{"formula": "TaNb2Si2C5", "sg": "P3m1", "xc": "SevenNet-0 (machine-learned potential)", "ΔH_f [eV atom⁻¹]": -0.09}